Simulation summary

Ag3AuFr4S4 (C2/m, No. 12) was studied in DFT-PBEsol, where its mean electronic relative permittivity equals 4.525 and its long-wavelength refractive index (mean over directions) equals 2.127.
Within DFT-PBEsol, F6SbTl (R-3m, No. 166) is found to have a lowest optical phonon at the zone centre (negative if imaginary) of -31.09 cm⁻¹, a mean electronic relative permittivity of 2.463, a long-wavelength refractive index (mean over directions) of 1.569 and a birefringence (extraordinary less ordinary index) of 0.026.
CGe6Si (P3m1, No. 156) ((0001) in-plane biaxial strain of -0.75%) was studied in GFN1-xTB (tight binding), where its density of states within about 0.2 eV of the Fermi level equals 0.127 states/eV per atom, its energy relative to the unstrained cell equals 1.270 meV/atom and its mean in-plane stress, positive in tension equals -1.312 GPa.
Within hybrid DFT (HSE06), alpha′-Ag3In is found to have a density of states within about 0.2 eV of the Fermi level of 0.241 states/eV per atom and a mean Fermi velocity of 14.35 10⁵ m/s.
AsCu2 (P4/nmm, No. 129) was studied in DFT (LDA), where its density of states within about 0.2 eV of the Fermi level equals 0.330 states/eV per atom.
Within DFT (r2SCAN), Cs2ORb4Te2 (C2/m, No. 12) is found to have a mean distance from Rb to its nearest neighbour of 2.772 Å.
Within hybrid DFT (HSE06), AlAsB2P2 (Imm2, No. 44) ((100) in-plane biaxial strain of +0.5%) is found to have a longest distance from P to its first shell of neighbours of 2.048 Å and a strain normal to the (100) plane of -0.182 %.
Within r2SCAN+SOC, Hf2Ge2SeS (P4mm) is found to have a volume of 18.1 Å³ per atom.